{"compound": "rock-salt magnesium oxide", "system": "C substitutional on O, net charge -2 e", "method": "HSE06 (partly with r2SCAN force constants) + T-matrix", "remark": "not checked against measurements; the defect's scattering is probably a little low; a charged defect's resonance can depend on the cell's size", "lowest-lying phonon scattering resonance frequency, phase-shift derived, sharp or broad [THz]": 7.1}
{"compound": "monoclinic HfO2", "space_group": "P21/c", "system": "Lu on Hf's site, charge +1, spin 1, about C1 symmetry, nucleus: O with 3 Hf at 2.05 to 2.17 Å, 3.86 Å from the atom with the most spin", "method": "HSE", "remark": "a lower, rearranged state exists", "p contribution to the site's PAW-sphere spin magnetisation [electrons]": 0.113}
{"compound": "amorphous In-Zn-O with In:Zn = 2:1", "system": "In atom (neighbours O at 2.10, 2.12, 2.15, 2.29 and 2.58 Å; H at 1.99 Å; nearest metal In at 3.25 Å; 1.99 Å from the defect) at interstitial H (charge -1; as H on metal; nearest metals In at 2.0 Å, In at 2.1 Å, In at 2.8 Å, In at 3.0 Å and Zn at 3.0 Å)", "method": "HSE06 ΔSCF on r2SCAN geometries", "remark": "not checked against measurements; a learned potential made the glass; usually not the lowest form at this charge; includes a lasting rearrangement of the glass; without the cell's charged background, about 0.2 eV higher per unit of positive charge", "core-electron binding energy shift ΔCEBE of In 3d from the In mean in the defect-free film [eV]": -0.05}
{"compound": "elementary step CHCHCHCCHCH* + * → CHCHCCHCCH* + H* on Rh(100)", "method": "rev-vdW-DF2", "remark": "this method missed its lab check", "activation energy from the adsorbed reactant [eV]": 0.58}
{"compound": "Os adatom on Ni(111)", "method": "RPBE", "shortest distance to an Ni atom at the most stable adsorption site [Å]": 2.33, "adatom z coordinate at its ground-state site, with the clean surface's topmost atom at z = 0 [Å]": 1.79, "QTAIM (Bader) charge at the minimum-energy site [e]": -0.11, "abs(ms) of the adatom from Hirshfeld partitioning, lowest-energy adsorption site [μ_B]": 2.49, "E_hcp − E_fcc [eV]": -0.036}
{"compound": "α-cristobalite SiO₂(101) slab bearing 4.9 single silanols (≡Si-OH) per square nanometer of surface", "system": "band of the O-H stretch of OH bonded to Hf (the higher in wavenumber of 2 such; one mode per cell) at the reacting site after the step O-HfCl2(OH)* + H2O → O-HfCl(OH)2* + HCl (earlier: HfCl4 binds at O-H and loses Cl as HCl, then H2O replaces the grafted group's Cl with OH, releasing HCl), slab model with a cell area of 1.6 nm²", "method": "GGA-PBEsol", "remark": "the product may have lower forms", "avg. bond length (stretching bonds) [Å]": 0.964}
{"compound": "Co_Si at the (101) twin boundary of MnP-type NiSi", "system": "areal solute density 1/1.01 nm⁻²", "method": "r²SCAN", "remark": "not checked against measurements; the fracture surfaces are metastable", "Rice-Wang strengthening energy per solute atom (positive = strengthening, negative = embrittling), solute left at its as-cleaved site [eV]": -0.25, "segregation-induced change in ideal work of fracture per unit area, solute staying at its as-cleaved site [J/m²]": -0.04, "FS segregation energy of the solute from a substitutional site in bulk NiSi, solute remaining at the site exposed by cleavage (negative = bound) [eV]": -0.32}
{"compound": "reaction Ir(C2H4)2(Cp)* → Ir(C2H4)(Cp)* + C2H4* on Ir(211)", "method": "optB88-vdW//rev-vdW-DF2", "remark": "this method puts whole depositions too far uphill; an adsorbate's ring lies on the surface, and has nearly left its metal", "reaction energy relative to isolated adsorbed species, without coadsorbate interactions [eV]": -0.59}
{"compound": "wurtzite aluminum nitride", "space_group": "P6₃mc", "system": "N vacancy defect adjacent to an interstitial H atom, charge -2, Cs symmetry, local vibrational mode: the highest of 3", "method": "r²SCAN", "H→D isotope shift of the defect's harmonic vibrational frequency [cm^-1]": -607.2, "ratio of harmonic wavenumbers before and after replacing the H atom in the defect with deuterium": 1.402}
{"compound": "(Mg, W)-codoped t-HfO₂ (P42/nmc) with dopants on 6.25% and 6.25% of cation sites, respectively", "system": "relaxed lattice parameters and positions (zero stress), one Hf₂₈Mg₂W₂O₆₄ SQS, no configurational averaging", "method": "HSE06 on r2SCAN+rVV10 geometries", "remark": "the same calculation in r2SCAN+rVV10 missed its lab check; the tetragonal cell is distorted, and is tetragonal only on average", "E − E_Pca2_1 [meV per formula unit]": 27.2}
{"compound": "diamond cubic silicon", "space_group": "Fd3̄m", "system": "substitutional Sb atom adjacent to a substitutional Se atom, charge 0, spin 1/2, about C3v symmetry, nucleus: Si with 4 Si at 2.35 to 2.36 Å, 3.86 Å from the atom with the most spin, mean of 3 alike", "method": "DD-PBE0 on HSE06 geometries", "remark": "probably depends on the cell's size; the isotropic part lacks core polarization", "Fermi-contact hyperfine coupling a for silicon-29 [MHz]": -12.9, "A_dip(²⁹Si) (A∥ = A_iso + 2A_dip) [MHz]": -0.73}
{"compound": "the reaction SiH2Cl2* → SiH2Cl* + Cl* on Si-terminated CoSi2(111) precovered with 1.3 iPr-amd per nm²", "system": "1.49 nm² cell, iPr-amd: N,N'-diisopropylacetamidinate", "method": "rev-vdW-DF2", "transition-state Si–Cl bond length for the bond being broken [Å]": 2.18, "modulus of the imaginary harmonic frequency of the transition structure on a rigid slab [cm^-1]": 155, "Q_ads^TS (Bader, net) [e]": -0.43, "ZPE(TS) − ZPE(reactant state) [eV]": -0.03}
{"compound": "α-aluminum oxide", "space_group": "R3̄c", "system": "Ga substitutional on Al adjacent to a Zn substitutional on Al, charge +1, spin 1, about C1 symmetry, nucleus: O with 3 Al at 1.89 to 2.03 Å and 1 Zn at 2.23 Å, with the most spin", "method": "DD-PBE0 on HSE06 geometries", "remark": "HSE06, which gave the structure, may spread the hole too far", "a_iso(¹⁷O) [MHz]": -22.2, "¹⁷O anisotropic HFCC A_aniso (A∥ = A_iso + 2A_aniso) [MHz]": -53.8, "¹⁷O CQ [MHz]": -12.0, "net unpaired spin inside the atomic Voronoi polyhedron [electrons]": 0.668}
{"compound": "In-Ga-Zn oxide (amorphous, 1:1:2 metal atomic ratio)", "system": "Ga atom (bonded to 4 O; 3.33 Å from the defect) at an O vacancy (charge 0; the missing O was bonded to 1 Ga and 2 Zn; nearest metals Zn at 1.6 Å, Ga at 1.6 Å, Zn at 2.1 Å, Zn at 3.3 Å and Ga at 3.3 Å)", "method": "r²SCAN", "remark": "such values missed their lab check; a learned potential made the glass; includes a lasting rearrangement of the glass; the sign means little, as η is near 1", "quadrupole interaction constant C_Q of the ⁷¹Ga nucleus [MHz]": 7.1, "electric field gradient asymmetry parameter": 0.94}
{"compound": "ZrSiO4", "space_group": "I41/amd", "system": "C on Zr's site", "method": "DD-RSH-CAM", "E(-2/-3) - E_VBM [eV]": 6.68, "E_CBM - E(-2/-3) [eV]": 1.32}
{"compound": "monoclinic polymorph of ZrO₂ (space group P21/c)", "system": "-3% biaxial strain relative to the polar phase's (101) plane, lowest-energy orientation for this phase", "method": "HSE06 on r2SCAN+rVV10 geometries", "remark": "not checked against measurements; the monoclinic phase is strongly distorted", "highest occupied level relative to that of the polar Pca2_1 film, aligned at the anions [eV]": -0.10, "CBM position referenced to the CBM of the polar Pca21 film, using anion alignment [eV]": 0.16}
{"compound": "the reaction Si3H8* → SiH3SiH2SiH2* + H* on Si-terminated PtSi(011) (axes b < a < c) precovered with 3.8 CH3 per nm²", "system": "1.58 nm² cell", "method": "RPBE//rev-vdW-DF2", "remark": "any barrier to entering the layer is left out", "energy of the activated complex relative to the reactant in the gas phase [eV]": 1.05}
{"compound": "amorphous In-Ga-O with In:Ga = 2:1", "system": "O atom (bonded to 3 In; 3.01 Å from the defect) at an O vacancy with one H 2.6 Å away (charge -1; as H on metal; the missing O was bonded to 3 In and 1 Ga; the metals nearest to the vacant site are In at 1.7 Å, Ga at 2.2 Å, In at 2.2 Å, Ga at 2.5 Å and Ga at 3.5 Å)", "method": "HSE06 on r2SCAN geometries", "remark": "such values missed their lab check; a learned potential made the glass; metals trap two of the electrons, and in HSE06 such forms are almost never as stable as charge +1", "electric quadrupole coupling constant C_Q of the O-17 nucleus [MHz]": 3.68}
{"compound": "wurtzite GaN", "space_group": "P63mc", "system": "Ge on Ga's site next to Li on Ga's site, net spin 2 μB at charge +1 and 1 μB at charge 0", "method": "HISS", "remark": "such values missed their lab check", "FWHM at 0 K of the luminescence from electron capture by a centre of charge +1 [eV]": 0.49}
{"compound": "MoBr₄ + SiH₂I₂ → MoBr₃I + SiH₂BrI (gas-phase ligand exchange)", "method": "transition-state theory with Eckart tunneling on ωB97M-V//ωB97X-D3(BJ)", "remark": "not checked against measurements", "log10 of the reaction efficiency k/k_coll at 100 °C in the high-pressure limit": -15.6, "log10 of the reaction efficiency k/k_coll at 200 °C in the high-pressure limit": -13.4, "log10 of the reaction efficiency k/k_coll at 300 °C in the high-pressure limit": -12.0, "log10 of the reaction efficiency k/k_coll at 400 °C in the high-pressure limit": -11.0}
{"compound": "missing arsenic atom near the interface of In₀.₅Ga₀.₅As coherently grown on InP(001)", "system": "6.6 Å into the In0.5Ga0.5As from interface 1, at a site bonded to 2 Ga + 2 In, Fermi level at the VBM of In0.5Ga0.5As, against grey As", "method": "HISS", "remark": "one site in one model; not converged with the cell's size; not checked against measurements", "E_f (q = -1) [eV]": 4.30}
{"compound": "SrF2", "space_group": "Fm-3m", "system": "fluorite-type structure, in shear on (001) along [110], other stresses relaxed", "method": "r²SCAN", "remark": "past the first instability in r2SCAN", "lowest Christoffel eigenvalue ρv² over all propagation directions at 24.5% shear strain [GPa]": 7.4}
{"compound": "V₂AlC (vanadium aluminum carbide)", "space_group": "P6₃/mmc", "system": "vacancy-mediated migration of Zn, substituting for Al, as a complex with a vacant Al site", "method": "r²SCAN", "remark": "this method missed its lab check", "activation energy for diffusion with a frozen-in vacancy concentration [eV]": 0.89}
{"compound": "TiN", "space_group": "Fm-3m", "system": "B step (close-packed, with a triangular microfacet) on the Ti-ended (111) surface, unreconstructed, one layer high, from the vicinal (331) surface with terraces 6.0 Å wide, lowest-energy edge termination in PBEsol at midway chemical potentials, whose least coordinated atom is Ti with 3 neighbours, with 0.67 more N atoms per period than the crystal and its terraces would have", "method": "GGA-PBEsol", "remark": "the same calculation in r2SCAN+rVV10 missed its lab check; the unreconstructed terrace may be unstable against steps", "step energy per repeat unit at the midpoint of the pure-element chemical potential limits [meV]": -451, "step formation energy β per unit length (chemical potentials halfway between the elemental limits) [meV/Å]": -151.6, "step energy per repeat unit under Ti-rich conditions (Δμ_Ti = 0 relative to elemental Ti) [meV]": 844, "step energy per repeat unit under N-rich conditions (Δμ_N = 0 relative to elemental N) [meV]": -1747}
{"compound": "zinc-blende indium antimonide", "space_group": "F4̄3m", "system": "Cd substitutional on In", "method": "r2SCAN+rVV10 with HSE06 band edges + a hydrogenic model with r2SCAN's band mass", "remark": "an unsure finite-size correction; spin-orbit coupling matters here, and is left out; this method missed its lab check", "E(0/-1) - E_VBM [eV]": 0.02, "E_CBM - E(0/-1) [eV]": 0.34, "experiment": "InSb (zincblende, F-43m): defect level above the valence band = 0.01 eV (for Cd, acceptor), defect level above the valence band = 9.86 meV (for Cd, acceptor)"}
{"compound": "(Bi, Sc) co-substituted perovskite CaTiO₃ (1 Bi on Ca sites and 1 Sc on Ti sites per 8 formula units)", "system": "single stress-free SQS cell, P1", "method": "DD-PBE0 on r2SCAN+rVV10 geometries", "remark": "not checked against measurements", "computed VBM–CBM gap [eV]": 3.49}
{"compound": "GaF₃(011̄2) with a single GaF₃ unit added", "system": "reaction Ga* + TMEDA(g) → Ga(TMEDA)* (TMEDA = tetramethylethylenediamine) at the added Ga atom (originally bonded to 6 F), in-plane supercell area: 2.01 nm2", "method": "rev-vdW-DF2//r2SCAN+rVV10", "remark": "not checked against measurements", "reaction energy of the ligand's uptake [eV]": -3.07}
{"compound": "aqueous cleavage of the Si-O bond of Si-OH at a corner of the cube Si8O12, whose other corners bear H (a cluster model of SiO2) by F⁻", "system": "associative attack at 1 molar etchant, with 3 more water molecules included explicitly", "method": "PBE0-D3(BJ)/SMD//B3LYP-D4", "remark": "this method missed its lab check", "effective activation Gibbs energy at 25 °C (maximum rise above the lowest preceding minimum, reactants included) [kJ/mol]": 112.4, "log10 of the Eyring rate constant per bond (s⁻¹) at 25 °C and 1 M etchant": -6.9}
{"compound": "vacuum-separated Hf₀.₅Zr₀.₅O₂ (011) slab containing 8 cation planes and constructed from the non-centrosymmetric orthorhombic structure (space group Pca2_1)", "system": "1:1 replacement of O with NH on both faces, 1 per face per 37 Å² cell, Hf and Zr occupying alternate planes, polar along c", "method": "PBEsol on r2SCAN+rVV10 geometries", "remark": "not checked against measurements; it may have no barrier to the lower form; sensitive to the arrangement of H; only metastable", "vacuum level on the side the polarization points toward minus that on the opposite side [eV]": -1.04}
{"compound": "Hf diffusion in bulk Cu", "method": "RPBE", "remark": "the same calculation in r2SCAN missed its lab check", "relative energy of substitutional Hf, referenced to the most stable Hf state there [eV]": 0.00, "relative energy of the substitutional Hf–vacancy pair on Cu sites, referenced to the most stable Hf state there [eV]": 0.87}
{"compound": "diamond-cubic germanium", "system": "C–vacancy pair, at the measured lattice, charge -3, spin 1/2, about Cs symmetry, nucleus: Ge with 4 Ge at 2.44 to 2.48 Å, 3.55 Å from the atom with the most spin", "method": "PBEsol on HSE06 geometries", "remark": "the isotropic part lacks core polarization", "isotropic hyperfine coupling A_iso of the ⁷³Ge nucleus [MHz]": -8.64, "b(⁷³Ge) (hyperfine tensor with A∥ = a + 2b) [MHz]": -1.83}
{"compound": "Mo (molybdenum)", "space_group": "Im3̄m", "system": "Cu on one Mo site paired with F displaced from the center of a second, vacant Mo site, 3.72 Å pair in a 108-site cell, parent sites 4.46 Å apart, 3 host atoms common to both first shells, F–Mo coordination number 5", "method": "RPBE on rescaled r2SCAN geometries", "remark": "the same calculation in r2SCAN missed its lab check on indium's pairs in Cu and Ag; may include binding to the vacancy beside F; the interaction reaches far, so further shells and periodic images may matter", "Eb (positive if bound) [eV]": 0.069}